DFT results

At the r²SCAN+U level, Na7Mn2Cl9F2 in C2/m, #12 shows a volume of 21.7 Å³/atom.
At the HSE06+D3 level, O'3-NaNiO2 in C2/m shows an E_form of -1.43 eV/atom.